At the r2SCAN on HSE06 geometries level, B on C's site in 4H-SiC (P63mc) (4H polytype, charge 0, spin 1/2, on the quasi-cubic site of C, about C1 symmetry, nucleus: C with 4 Si at 1.87 to 1.89 Å, 3.07 Å from the atom with the most spin) (remark: in a test radical the isotropic part was over 25% off the all-electron value) shows an isotropic HFCC for ¹³C of 4.81 MHz and a ¹³C anisotropic hyperfine parameter b (A∥ = a + 2b) of 2.95 MHz.